DFT results

According to HISS, the (V_O + N) complex near the SiO2/Si0.75Ge0.25(001) interface with Si0.75Ge0.25 coherently strained to Si (in the Si0.75Ge0.25, 0.3 Å away from interface 1) (remark: one site in one model; the defect moves or rebonds away from this site; the same calculation in HSE06 missed its lab check) has a transition level above valence band of Si0.75Ge0.25 (+1/-1) of 0.33 eV.